Relaxed structures from a DFT study of these cases:
- P on Si's site with added H near the interface of SiO2 on Si0.75Ge0.25(001) strained to Si
- P on Si's site near the interface of SiO2 on Si0.75Ge0.25(001) strained to Si

They can include metastable forms and reference structures, such as a clean host or a free molecule. Learned potentials proposed many of the starting structures, and made any amorphous part.

A periodic cell (Ge20H7O69PSi112, charge +2), relaxed in r2SCAN:
209
Lattice="10.8886 0 0 0 10.8886 0 0.5327 0.1803 30.2467" pbc="T T T"
O 8.327 2.718 0.244
O 2.804 8.209 0.152
Si 4.392 4.119 0.606
Si 1.645 7.111 0.565
Si 3.934 9.328 0.602
Si 1.271 1.284 0.68
Si 7.247 1.572 0.732
Si 7.437 7.382 0.731
Si 9.13 9.109 0.713
Si 9.444 3.791 0.811
Si 2.804 5.423 1.833
Si 2.822 0.053 1.95
Si 8.309 5.536 1.95
Si 5.572 8.209 1.929
Si 5.674 2.777 2.035
Si 0.08 8.215 1.951
Si 8.286 10.856 2.08
Si 0.05 2.62 2.161
Si 4.19 6.786 3.237
Si 4.206 1.416 3.302
Si 1.492 4.086 3.301
Si 1.461 9.567 3.313
Si 6.988 4.161 3.37
Si 9.684 6.821 3.357
Si 6.842 9.561 3.386
Si 9.605 1.293 3.491
Si 2.856 8.183 4.644
Si 2.867 2.771 4.7
Ge 0.126 5.425 4.745
Ge 5.523 5.46 4.73
Si 8.281 8.203 4.705
Ge 5.497 0.034 4.774
Si 8.3 2.769 4.768
Ge 0.115 10.832 4.825
Ge 1.505 1.408 6.132
Si 4.18 4.093 6.14
Ge 1.515 6.847 6.113
Ge 6.923 6.855 6.132
Si 4.138 9.518 6.12
Ge 6.912 1.426 6.155
Si 9.647 4.078 6.162
Si 9.595 9.499 6.176
Si 11.004 2.742 7.548
Si 5.534 2.768 7.546
Si 8.284 5.445 7.513
Si 2.851 5.458 7.53
Si 5.516 8.208 7.523
Si 10.989 8.171 7.523
Si 2.834 10.889 7.525
Si 8.276 10.911 7.541
Si 4.17 1.395 8.868
Si 9.613 1.408 8.907
Si 1.511 4.071 8.885
Si 6.928 4.103 8.891
Si 9.635 6.806 8.866
Si 4.166 6.852 8.902
Si 1.459 9.535 8.875
Si 6.89 9.558 8.874
Si 8.27 8.179 10.199
Si 2.873 2.745 10.287
Si 8.28 2.78 10.305
Ge 5.527 5.442 10.277
Ge 10.992 5.413 10.252
Si 2.814 8.221 10.285
Ge 5.51 10.923 10.279
Ge 10.987 10.897 10.279
Si 9.534 9.545 11.597
Ge 1.508 1.39 11.694
Ge 6.862 1.457 11.701
Si 4.189 4.091 11.715
Si 9.661 4.099 11.713
Ge 1.478 6.785 11.679
Ge 6.904 6.88 11.655
Si 4.128 9.591 11.683
Si 10.892 8.177 12.941
Si 8.258 5.467 13.045
Si 5.507 8.254 13.008
Si 8.2 10.873 12.991
Si 11.024 2.738 13.077
Si 2.882 5.451 13.106
Si 5.529 2.813 13.184
Si 2.833 10.911 13.156
P 9.384 7.057 14.242
Si 9.608 1.298 14.275
Si 1.4 9.396 14.339
Si 1.594 4.01 14.449
Si 4.261 6.882 14.4
Si 6.824 9.584 14.401
Si 6.998 4.151 14.547
Si 4.191 1.423 14.589
H 10.296 6.195 15.304
Si 10.914 10.752 15.589
Si 8.389 2.638 15.748
Si 2.788 8.121 15.739
Si 8.202 8.293 15.772
Ge 5.785 5.745 15.863
Ge 5.564 10.922 15.938
Si 3.065 2.955 15.996
Ge 0.419 5.137 16.132
O 1.136 0.85 16.282
Si 4.272 4.58 17.137
Si 3.95 9.594 17.109
Si 9.47 9.74 17.098
Si 7.311 1.128 17.19
Si 10.082 3.441 17.158
Si 1.923 6.55 17.268
Si 0.881 1.881 17.511
O 2.356 2.575 17.48
Ge 6.976 7.162 17.509
O 8.38 10.849 17.639
O 3.177 5.633 17.776
H 3.03 10.505 17.842
O 5.101 3.898 18.344
O 10.027 8.902 18.38
O 6.89 1.967 18.515
H 9.671 3.8 18.524
O 1.183 7.221 18.539
Si 5.357 8.56 18.617
O 0.447 1.021 18.803
O 7.597 4.467 19.142
Si 6.392 3.373 19.153
O 9.649 6.387 19.195
Si 10.672 7.66 19.221
Si 8.069 6.008 19.408
O 5.938 9.868 19.428
O 4.788 7.52 19.747
Si 11.006 1.182 20.389
O 5.911 3.114 20.648
O 9.407 1.142 20.706
O 11.025 8.156 20.707
O 0.745 2.594 20.819
Si 5.675 10.411 20.949
O 4.697 0.8 21.026
O 7.788 6.323 20.978
O 0.776 10.762 21.084
O 3.315 2.987 21.227
Si 4.585 7.663 21.364
Si 4.761 2.351 21.494
O 7.097 10.871 21.524
O 1.626 4.968 21.594
O 3.058 7.27 21.712
Si 10.971 9.434 21.707
Si 1.825 3.349 21.756
O 4.971 9.191 21.758
Si 8.635 0.267 21.853
O 9.4 9.735 21.966
O 5.542 6.651 22.166
Si 7.037 6.107 22.417
Si 2.361 6.061 22.538
O 7.023 4.551 22.88
O 5.241 2.534 23.028
O 0.835 9.118 23.085
O 1.532 2.811 23.246
O 8.717 1.051 23.251
O 3.512 5.237 23.322
O 7.693 6.986 23.603
O 1.373 6.643 23.668
Si 6.232 3.517 23.861
H 1.971 3.209 24.006
Si 0.683 7.989 24.23
O 10.032 7.665 24.479
Si 8.1 1.229 24.727
O 7.22 2.587 24.734
O 5.364 4.397 24.907
Si 3.933 5.133 24.871
Si 8.578 7.208 24.941
O 7.209 10.806 25.116
O 2.761 4.213 25.524
O 4.034 6.593 25.545
O 1.338 8.505 25.595
O 9.342 1.422 25.744
O 8.67 5.799 25.753
O 7.989 8.381 25.9
O 5.463 8.83 25.914
H 2.769 10.563 26.01
Si 6.902 9.564 26.122
O 0.76 2.708 26.362
Si 4.563 7.675 26.629
Si 2.143 9.41 26.666
Si 2.036 3.582 26.82
Si 10.167 2.239 26.856
O 9.358 3.603 27.218
Si 8.955 5.178 27.219
O 3.293 8.431 27.298
O 3.106 2.628 27.565
O 5.28 4.165 27.649
O 6.928 10.198 27.626
O 5.428 6.846 27.734
O 1.631 4.799 27.799
O 1.121 9.957 27.804
O 10.171 6.035 27.903
O 5.364 1.46 27.96
O 10.377 1.205 28.098
O 7.608 5.341 28.095
Si 4.557 2.831 28.233
Si 6.021 5.455 28.316
Si 6.155 0.245 28.689
Si 0.575 5.55 28.753
Si 11.028 10.774 28.788
O 9.902 9.758 29.39
O 1.37 6.76 29.485
H 7.678 7.33 29.547
O 5.111 10.208 29.522
O 7.221 0.947 29.682
O 4.403 3.123 29.829
O 10.921 4.488 29.842
H 2.318 2.402 29.927
O 5.739 5.39 29.927
O 0.931 0.336 30.128

A periodic cell (Ge20H7O69PSi112, charge +2), relaxed in r2SCAN:
209
Lattice="10.8886 0 0 0 10.8886 0 0.5327 0.1803 30.2467" pbc="T T T"
O 2.832 8.198 0.149
O 8.346 2.713 0.246
Si 4.416 4.118 0.626
Si 1.674 7.104 0.584
Si 3.953 9.32 0.617
Si 1.296 1.273 0.695
Si 7.267 1.569 0.748
Si 7.47 7.373 0.746
Si 9.157 9.098 0.736
Si 9.465 3.778 0.83
Si 2.829 5.418 1.835
Si 5.6 8.202 1.925
Si 2.845 0.041 1.958
Si 5.701 2.772 2.04
Si 8.342 5.525 1.956
Si 0.113 8.205 1.955
Si 8.309 10.85 2.079
Si 0.07 2.606 2.168
Si 4.224 6.777 3.241
Si 4.235 1.405 3.308
Si 1.522 4.071 3.303
Si 1.49 9.555 3.327
Si 7.021 4.151 3.381
Si 9.721 6.806 3.363
Si 6.871 9.55 3.388
Si 9.633 1.275 3.501
Si 2.894 8.174 4.632
Si 2.899 2.763 4.692
Ge 0.162 5.409 4.742
Ge 5.554 5.448 4.722
Si 8.318 8.19 4.691
Si 8.335 2.756 4.759
Ge 0.145 10.821 4.822
Ge 5.529 10.91 4.767
Ge 1.542 1.396 6.128
Ge 6.953 1.409 6.15
Si 4.216 4.08 6.135
Ge 1.562 6.833 6.105
Ge 6.965 6.839 6.123
Si 4.176 9.501 6.118
Si 9.687 4.056 6.159
Si 9.63 9.48 6.169
Si 0.152 2.723 7.538
Si 5.573 2.756 7.523
Si 2.896 5.448 7.517
Si 8.327 5.428 7.493
Si 0.14 8.154 7.499
Si 5.566 8.196 7.503
Si 2.869 10.876 7.507
Si 8.316 10.892 7.523
Si 4.208 1.385 8.845
Si 9.678 6.792 8.846
Si 9.662 1.37 8.901
Si 1.545 4.067 8.867
Si 6.978 4.079 8.871
Si 4.232 6.831 8.888
Si 1.499 9.512 8.854
Si 6.937 9.541 8.866
Si 2.911 2.742 10.249
Ge 11.031 5.406 10.233
Si 2.872 8.208 10.242
Si 8.321 8.163 10.177
Ge 5.548 10.915 10.241
Si 8.325 2.752 10.276
Ge 5.601 5.426 10.261
Ge 11.029 10.856 10.271
Ge 1.556 6.772 11.641
Si 9.608 9.471 11.612
Si 4.179 9.576 11.645
Ge 1.559 1.37 11.653
Ge 6.908 1.423 11.679
Si 4.25 4.069 11.674
Si 9.706 4.067 11.678
Ge 7.004 6.841 11.656
Si 5.55 8.216 12.94
Si 11.07 2.714 13.026
Si 10.997 8.126 12.953
Si 8.257 10.833 12.955
Si 5.566 2.793 13.147
Si 2.95 5.429 13.055
Si 8.353 5.427 13.053
Si 2.885 10.909 13.108
Si 9.626 1.301 14.231
Si 1.45 9.439 14.324
Si 6.846 9.538 14.343
Si 1.596 4.043 14.38
P 9.726 6.78 14.389
Si 4.283 6.902 14.362
Si 7.022 4.137 14.507
Si 4.205 1.424 14.553
Si 8.477 8.349 15.529
Si 10.966 10.825 15.566
Si 8.4 2.643 15.701
Si 2.84 8.178 15.708
Ge 11.147 5.406 15.792
Ge 5.789 5.743 15.814
Ge 5.61 10.918 15.89
Si 3.048 2.97 15.968
O 1.111 0.987 16.27
H 8.091 7.605 16.908
Si 10.074 3.653 16.972
Si 7.315 1.15 17.142
Si 4.24 4.598 17.091
Si 1.848 6.611 17.131
Si 3.97 9.659 17.087
Si 9.527 9.815 17.07
Si 0.827 2.057 17.465
O 2.34 2.665 17.481
O 3.043 5.607 17.624
O 8.36 10.841 17.594
Ge 6.751 7.007 17.724
H 3.04 10.613 17.749
H 9.635 4.069 18.311
O 9.976 8.899 18.333
O 6.806 1.983 18.442
O 5.094 4.028 18.354
O 1.095 7.185 18.445
O 11.154 1.224 18.731
Si 5.28 8.651 18.681
Si 6.333 3.361 19.156
O 9.564 6.406 19.175
Si 10.62 7.654 19.172
O 7.599 4.389 19.259
Si 8.04 5.934 19.524
O 5.91 9.911 19.504
O 4.696 7.577 19.768
Si 10.899 1.261 20.344
O 5.812 3.042 20.622
O 11.003 8.166 20.64
O 9.312 1.21 20.714
O 0.669 2.636 20.833
O 0.681 10.792 20.937
Si 5.626 10.427 21.035
O 4.585 0.764 21.096
O 7.83 6.284 21.082
O 3.235 2.985 21.246
Si 4.551 7.66 21.404
Si 4.669 2.329 21.518
O 1.574 4.993 21.618
Si 10.913 9.466 21.616
O 7.026 10.95 21.603
O 3.025 7.283 21.746
Si 1.753 3.373 21.783
O 4.976 9.169 21.827
Si 8.588 0.298 21.866
O 9.334 9.749 21.855
O 5.521 6.61 22.131
Si 7.002 6.075 22.482
Si 2.308 6.082 22.57
O 6.978 4.512 22.897
O 5.172 2.525 23.038
O 0.777 9.172 22.997
O 8.751 1.011 23.291
O 1.452 2.832 23.267
O 3.455 5.252 23.348
O 1.306 6.701 23.662
O 7.613 6.96 23.678
Si 6.181 3.481 23.881
H 1.883 3.219 24.038
Si 0.624 8.073 24.18
O 9.963 7.767 24.415
O 7.175 2.537 24.722
Si 8.091 1.202 24.755
O 5.321 4.376 24.914
Si 3.895 5.124 24.894
Si 8.567 7.221 24.969
O 7.208 10.77 25.125
O 2.722 4.199 25.53
O 1.296 8.615 25.523
O 4.02 6.585 25.554
O 9.312 1.433 25.782
O 8.762 5.812 25.752
O 5.441 8.827 25.939
O 7.965 8.357 25.956
H 2.787 10.599 26.02
Si 6.885 9.552 26.158
O 0.744 2.693 26.395
Si 4.526 7.676 26.645
Si 2.118 9.453 26.641
Si 2.02 3.573 26.847
Si 10.147 2.244 26.897
O 9.348 3.618 27.242
Si 8.969 5.198 27.238
O 3.231 8.428 27.264
O 3.106 2.631 27.578
O 6.924 10.206 27.643
O 5.271 4.174 27.653
O 1.624 4.806 27.802
O 5.374 6.853 27.764
O 1.092 9.991 27.773
O 5.37 1.469 27.966
O 7.587 5.388 28.044
O 10.17 6.043 27.953
O 10.346 1.212 28.137
Si 4.56 2.837 28.249
Si 6.006 5.468 28.324
Si 6.155 0.257 28.711
Si 0.586 5.55 28.785
Si 11.023 10.78 28.805
O 9.919 9.747 29.407
O 1.391 6.755 29.503
O 5.11 10.215 29.531
H 7.722 7.317 29.559
O 7.228 0.954 29.693
O 4.418 3.128 29.841
H 2.345 2.393 29.947
O 10.949 4.468 29.859
O 5.766 5.383 29.935
O 0.959 0.331 30.124

A periodic cell (Ge20H7O69PSi112, charge +2), relaxed in r2SCAN:
209
Lattice="10.8886 0 0 0 10.8886 0 0.5327 0.1803 30.2467" pbc="T T T"
O 8.34 2.695 0.246
O 2.822 8.188 0.155
Si 4.407 4.109 0.614
Si 1.663 7.094 0.58
Si 3.944 9.312 0.612
Si 1.283 1.264 0.692
Si 7.257 1.555 0.743
Si 7.455 7.361 0.737
Si 9.142 9.09 0.721
Si 9.456 3.768 0.817
Si 2.818 5.407 1.837
Si 8.323 5.508 1.948
Si 5.587 8.189 1.924
Si 2.831 0.029 1.958
Si 5.684 2.759 2.038
Si 0.095 8.195 1.953
Si 8.296 10.834 2.082
Si 0.061 2.6 2.167
Si 4.206 6.768 3.239
Si 4.218 1.392 3.306
Si 1.506 4.063 3.304
Si 1.47 9.547 3.324
Si 7 4.14 3.376
Si 9.7 6.791 3.354
Si 6.854 9.536 3.389
Si 9.618 1.268 3.496
Si 2.872 8.164 4.637
Si 2.877 2.745 4.695
Ge 0.141 5.396 4.748
Ge 5.532 5.436 4.726
Si 8.295 8.164 4.688
Si 8.311 2.744 4.761
Ge 0.124 10.809 4.829
Ge 5.508 10.894 4.771
Ge 1.518 1.385 6.136
Si 4.187 4.067 6.134
Ge 1.534 6.827 6.106
Ge 6.937 6.828 6.127
Si 4.15 9.492 6.125
Ge 6.929 1.395 6.151
Si 9.66 4.043 6.163
Si 9.606 9.453 6.162
Si 5.54 2.737 7.525
Si 11.01 2.706 7.549
Si 2.859 5.431 7.52
Si 8.298 5.417 7.499
Si 11.008 8.144 7.515
Si 5.533 8.179 7.516
Si 2.84 10.861 7.522
Si 8.283 10.851 7.508
Si 9.634 1.315 8.882
Si 4.179 1.37 8.859
Si 1.507 4.058 8.88
Si 6.943 4.064 8.867
Si 4.176 6.824 8.89
Si 9.648 6.78 8.853
Si 1.479 9.499 8.882
Si 6.908 9.523 8.875
Si 8.272 2.676 10.225
Si 8.303 8.155 10.191
Si 2.873 2.731 10.257
Ge 5.542 5.402 10.252
Ge 10.991 5.401 10.253
Si 2.835 8.188 10.287
Ge 11.002 10.837 10.303
Ge 5.512 10.889 10.258
Si 9.657 3.982 11.618
Ge 6.921 6.86 11.632
Ge 1.53 1.373 11.682
Ge 6.87 1.4 11.687
Si 4.2 4.06 11.689
Ge 1.494 6.765 11.693
Si 9.568 9.465 11.653
Si 4.16 9.558 11.689
Si 8.057 5.16 12.805
Si 5.551 8.233 13.016
Si 10.98 8.162 13.027
Si 8.22 10.838 12.983
Si 11.028 2.717 13.057
Si 5.502 2.755 13.149
Si 2.923 5.439 13.077
Si 2.869 10.921 13.136
H 8.985 6.135 13.972
Si 9.606 1.284 14.256
Si 1.555 4.074 14.399
Si 4.28 6.882 14.393
Si 1.454 9.465 14.367
Si 6.903 9.532 14.42
Si 6.922 4.094 14.529
Si 4.178 1.413 14.597
P 9.882 7.066 14.764
Si 10.923 10.799 15.622
Si 8.381 2.653 15.699
Si 2.852 8.185 15.725
Ge 0.299 5.424 15.91
Ge 5.804 5.766 15.862
Si 8.297 8.314 15.892
Ge 5.616 10.923 15.927
Si 3.029 3.011 15.976
O 1.077 0.991 16.277
Si 10.04 3.661 17.002
Si 4.244 4.629 17.12
Si 3.996 9.634 17.122
Si 7.317 1.19 17.191
Si 1.887 6.647 17.199
Si 9.484 9.832 17.184
Si 0.808 2.062 17.47
O 2.309 2.696 17.475
Ge 6.989 7.178 17.54
O 3.081 5.65 17.691
O 8.403 10.957 17.7
H 3.053 10.565 17.802
O 5.05 4.005 18.376
H 9.599 4.037 18.351
O 6.82 2.048 18.472
O 1.145 7.271 18.491
O 10.034 9.004 18.475
Si 5.378 8.596 18.645
O 11.174 1.228 18.747
Si 6.343 3.437 19.159
O 7.573 4.504 19.178
O 9.632 6.451 19.215
Si 10.67 7.711 19.242
Si 8.059 6.042 19.443
O 5.963 9.899 19.459
O 4.812 7.545 19.764
Si 10.934 1.277 20.359
O 5.868 3.139 20.647
O 9.35 1.23 20.733
O 11.071 8.174 20.725
O 0.709 2.658 20.827
O 4.663 0.822 21.021
O 7.789 6.352 21.011
Si 5.663 10.448 20.973
O 0.724 10.819 20.968
O 3.279 3.013 21.243
Si 4.594 7.689 21.382
Si 4.725 2.373 21.499
O 1.607 5.016 21.6
O 7.063 10.938 21.572
O 3.063 7.3 21.704
Si 10.962 9.499 21.661
Si 1.794 3.397 21.77
O 4.967 9.22 21.774
Si 8.613 0.309 21.866
O 9.379 9.771 21.887
O 5.544 6.681 22.196
Si 7.036 6.125 22.447
Si 2.342 6.113 22.541
O 7.009 4.564 22.889
O 5.218 2.548 23.028
O 0.813 9.234 23.058
O 8.74 1.031 23.291
O 1.489 2.862 23.257
O 3.476 5.279 23.338
O 1.348 6.739 23.636
O 7.707 6.994 23.627
Si 6.213 3.524 23.864
H 1.934 3.245 24.021
Si 0.678 8.095 24.201
O 10.027 7.774 24.476
O 7.202 2.585 24.725
Si 8.086 1.228 24.752
O 5.342 4.407 24.902
Si 3.91 5.143 24.881
Si 8.602 7.241 24.955
O 7.189 10.806 25.131
O 2.742 4.208 25.52
O 1.367 8.606 25.549
O 4.013 6.594 25.57
O 9.312 1.43 25.783
O 8.748 5.829 25.751
O 7.979 8.384 25.926
O 5.451 8.826 25.929
Si 6.889 9.564 26.14
H 2.817 10.62 26.073
O 0.754 2.693 26.374
Si 4.544 7.679 26.65
Si 2.155 9.458 26.674
Si 2.028 3.575 26.825
Si 10.159 2.245 26.883
O 9.366 3.623 27.23
Si 8.972 5.199 27.226
O 3.273 8.442 27.306
O 3.107 2.629 27.565
O 5.279 4.166 27.649
O 6.921 10.196 27.64
O 1.622 4.798 27.793
O 5.401 6.849 27.76
O 1.108 9.979 27.798
O 10.171 6.046 27.946
O 5.366 1.46 27.967
O 10.365 1.215 28.128
O 7.599 5.367 28.055
Si 4.558 2.832 28.237
Si 6.017 5.458 28.318
Si 6.15 0.245 28.703
Si 0.583 5.54 28.772
Si 11.021 10.777 28.802
O 9.905 9.748 29.398
O 1.387 6.742 29.501
O 5.104 10.208 29.531
H 7.703 7.306 29.551
O 7.221 0.939 29.693
O 4.404 3.123 29.831
H 2.334 2.374 29.935
O 10.94 4.462 29.851
O 5.763 5.373 29.932
O 0.932 0.321 30.142

A periodic cell (Ge20H7O69PSi112, charge +3, net moment 1 μB), relaxed in r2SCAN:
209
Lattice="10.8886 0 0 0 10.8886 0 0.5327 0.1803 30.2467" pbc="T T T"
O 2.824 8.198 0.149
O 8.351 2.702 0.249
Si 1.662 7.102 0.546
Si 4.416 4.115 0.592
Si 3.948 9.323 0.587
Si 1.281 1.264 0.659
Si 7.264 1.562 0.719
Si 7.455 7.358 0.71
Si 9.14 9.093 0.69
Si 9.471 3.778 0.799
Si 2.829 5.417 1.83
Si 2.834 0.04 1.945
Si 8.332 5.52 1.945
Si 0.097 8.205 1.944
Si 5.597 8.197 1.912
Si 5.691 2.766 2.034
Si 8.311 10.839 2.074
Si 0.086 2.611 2.153
Si 4.218 6.778 3.218
Si 4.23 1.395 3.288
Si 1.524 4.073 3.289
Si 9.716 6.798 3.343
Si 1.485 9.549 3.298
Si 7.015 4.143 3.356
Si 6.87 9.541 3.372
Si 9.635 1.282 3.467
Si 2.887 8.169 4.642
Si 2.895 2.754 4.694
Ge 0.162 5.407 4.742
Ge 5.553 5.453 4.721
Si 8.314 8.179 4.693
Si 8.328 2.753 4.764
Ge 0.14 10.815 4.818
Ge 5.527 10.908 4.765
Ge 1.539 1.383 6.115
Ge 6.951 1.397 6.144
Si 4.22 4.073 6.119
Ge 1.56 6.822 6.103
Ge 6.968 6.829 6.117
Si 4.178 9.498 6.11
Si 9.69 4.05 6.15
Si 9.631 9.469 6.158
Si 0.149 2.708 7.545
Si 5.571 2.754 7.534
Si 2.901 5.439 7.526
Si 8.329 5.419 7.504
Si 0.144 8.146 7.512
Si 5.567 8.19 7.509
Si 2.868 10.869 7.518
Si 8.312 10.875 7.529
Si 4.208 1.377 8.849
Si 9.668 1.339 8.895
Si 1.55 4.051 8.861
Si 6.984 4.068 8.875
Si 4.249 6.815 8.885
Si 9.676 6.784 8.85
Si 1.508 9.5 8.861
Si 6.932 9.532 8.872
Ge 11.034 5.393 10.239
Si 2.898 8.2 10.248
Si 8.316 8.155 10.192
Si 2.909 2.732 10.267
Si 8.319 2.711 10.269
Ge 5.619 5.428 10.284
Ge 11.027 10.834 10.294
Ge 5.543 10.91 10.264
Si 9.715 4.009 11.647
Ge 1.597 6.744 11.614
Si 9.601 9.448 11.636
Ge 1.568 1.345 11.662
Ge 6.918 1.4 11.697
Si 4.268 4.053 11.674
Ge 7.014 6.847 11.686
Si 4.192 9.557 11.674
Si 11.029 8.084 12.933
Si 11.069 2.68 13.04
Si 8.368 5.37 13.018
Si 5.573 8.229 13.003
Si 8.243 10.807 12.997
Si 2.969 5.417 13.06
Si 2.879 10.894 13.14
Si 5.577 2.787 13.162
P 9.926 6.543 14.203
Si 9.61 1.286 14.251
Si 1.419 9.427 14.336
Si 1.641 3.99 14.359
Si 4.288 6.887 14.379
Si 6.829 9.583 14.432
Si 7.007 4.163 14.52
Si 4.205 1.432 14.573
H 9.019 7.465 15.235
Si 10.875 10.755 15.608
Si 8.384 2.666 15.695
Si 2.844 8.195 15.695
Ge 0.312 5.336 15.763
Ge 5.785 5.76 15.861
Ge 5.585 10.962 15.946
Si 3.059 2.965 15.974
Si 8 8.453 16.075
O 1.049 0.92 16.277
Si 10.076 3.631 16.972
Si 4.209 4.626 17.109
Si 1.823 6.643 17.1
Si 3.934 9.673 17.111
Si 7.298 1.238 17.194
Si 9.406 9.866 17.214
O 2.322 2.62 17.448
Si 0.812 2.007 17.465
O 2.999 5.63 17.605
Ge 6.812 7.186 17.632
H 2.96 10.606 17.736
O 8.427 0.185 17.751
H 9.643 4.126 18.286
O 6.742 2.104 18.438
O 5.001 4.091 18.413
O 1.046 7.244 18.378
O 9.996 9.04 18.484
Si 5.215 8.598 18.697
O 11.19 1.197 18.758
Si 6.296 3.479 19.166
O 7.547 4.522 19.18
O 9.56 6.481 19.19
Si 10.624 7.716 19.203
Si 8 6.068 19.455
O 5.879 9.871 19.492
O 4.588 7.591 19.814
Si 10.93 1.248 20.367
O 9.342 1.189 20.724
O 5.836 3.147 20.65
O 11.085 8.155 20.677
O 0.681 2.639 20.84
O 7.744 6.379 21.021
Si 5.629 10.434 21.011
O 0.726 10.797 20.983
O 4.65 0.822 21.053
O 3.251 3.007 21.244
Si 4.497 7.708 21.444
Si 4.699 2.377 21.507
O 1.572 5.001 21.627
Si 10.965 9.46 21.644
O 7.056 10.895 21.571
Si 1.766 3.38 21.781
O 2.981 7.329 21.825
O 4.93 9.224 21.838
Si 8.609 0.264 21.855
O 9.38 9.728 21.872
O 5.48 6.671 22.18
Si 6.978 6.137 22.446
Si 2.286 6.085 22.596
O 6.982 4.573 22.877
O 5.192 2.559 23.036
O 0.812 9.165 23.038
O 8.743 0.987 23.282
O 1.475 2.834 23.268
O 3.45 5.253 23.354
O 7.63 7.006 23.639
O 1.282 6.667 23.712
Si 6.206 3.527 23.856
H 1.945 3.207 24.021
Si 0.633 8.061 24.206
O 9.968 7.79 24.453
Si 8.082 1.218 24.73
O 7.208 2.58 24.695
O 5.351 4.41 24.912
Si 3.911 5.13 24.887
Si 8.556 7.242 24.944
O 7.175 10.806 25.127
O 2.76 4.183 25.535
O 4.006 6.586 25.571
O 1.304 8.591 25.56
O 8.727 5.827 25.734
O 9.3 1.427 25.775
O 7.945 8.371 25.94
O 5.423 8.842 25.931
H 2.79 10.6 26.021
Si 6.87 9.565 26.13
O 0.744 2.689 26.375
Si 4.523 7.685 26.64
Si 2.129 9.451 26.647
Si 2.02 3.566 26.823
Si 10.143 2.247 26.867
O 9.355 3.626 27.224
Si 8.956 5.201 27.204
O 3.244 8.44 27.293
O 3.086 2.621 27.59
O 5.252 4.181 27.649
O 6.918 10.199 27.634
O 1.617 4.801 27.781
O 5.384 6.865 27.763
O 1.113 10 27.794
O 10.155 6.05 27.933
O 5.369 1.478 27.956
O 7.586 5.371 28.044
O 10.346 1.226 28.127
Si 4.546 2.838 28.229
Si 6.005 5.472 28.299
Si 6.151 0.257 28.68
Si 0.575 5.551 28.742
Si 11.011 10.788 28.781
O 9.898 9.748 29.375
O 1.381 6.754 29.478
H 7.702 7.3 29.527
O 5.101 10.228 29.519
O 7.222 0.946 29.681
O 4.407 3.121 29.833
O 10.947 4.481 29.842
H 2.331 2.36 29.891
O 5.767 5.383 29.922
O 0.902 0.324 30.145
